Computed values

Task: estimate the GGA-PBEsol result for trigonal Sn₅SiGe₆ (space group P3m1, No. 156).
Answer: lattice parameter a 4.262 angstrom, lattice parameter c 20.84 angstrom, density 5.355 g/cc, mean nearest-neighbour distance 2.534 angstrom, shortest Sn nearest-neighbour distance 2.622 angstrom and maximum first-shell Sn–neighbour separation r_max 2.821 angstrom

Task: estimate the GGA-PBE result for rhombohedral KLiTa₂O₆ (space group R32, No. 155).
Answer: lattice parameter a 5.541 angstrom, lattice parameter c 13.84 angstrom, density 6.821 g/cc and mean nearest-neighbour distance 2.091 angstrom

Q: What does PBE+D3(BJ) give for rhombohedral Bi₂Te₃ (space group R-3m, No. 166) (biaxially strained by -2.25% in the (0001) plane)?
A: The lattice parameter a is 4.285 angstrom, the lattice parameter c is 30.89 angstrom, the density is 8.120 g/cc, the mean nearest-neighbour distance is 3.084 angstrom, the shortest Bi nearest-neighbour distance is 3.050 angstrom and the maximum first-shell Bi–neighbour separation r_max is 3.221 angstrom.
Experiment gives unstrained Bi2Te3 (tellurobismuthite, R-3m) a density of 7.642 g/cm³. Experiment gives unstrained Bi2Te3 (tetradymite, R-3m) a = 4.38, c = 30.45 Å (298 K).

Task: estimate the r2SCAN+D3(BJ) result for monoclinic HfSnSe₂Te₂ (space group Pm, No. 6) (biaxially strained by -2.4% in the (100) plane).
Answer: lattice parameter a 6.724 angstrom, cell parameter along the b axis 3.739 angstrom, lattice parameter c 6.817 angstrom, density 6.883 g/cc, mean nearest-neighbour distance 2.715 angstrom and shortest Te nearest-neighbour distance 2.870 angstrom